Computed values

When an F atom (bonded to Mo; F-Mo 1.81 Å) of intact adsorbed MoF6 on surface-fluorinated (-111)-oriented monoclinic HfO2 (fluorine areal density 18.3 nm⁻²) (surface coverage 0.76 nm⁻²) is calculated with PBEsol ΔSCF on r2SCAN+rVV10 geometries (remark: its lab check passed, but had no case like this; the surface is metastable, as it has a lower form; a bond of the surface opens; less sure, as electrons probably drifted into a level that the hole pulls down), the core-level F 1s binding energy (from the vacuum level of the adsorbate-free surface, calibrated to one measured line) is 693.42 eV.

We ran r2SCAN ΔSCF on r2SCAN+rVV10 geometries on an F atom (bonded to C; F-C 1.30 Å; one of 2 alike) of intact adsorbed hexafluorobutadiene on clean (10-10) surface of AlN (surface coverage 1.08 nm⁻²) (remark: its lab check passed, but had no case like this; at best metastable, as a reacted form is lower) and found that its core-level F 1s binding energy (from the vacuum level of the adsorbate-free surface, calibrated to one measured line) is 693.55 eV.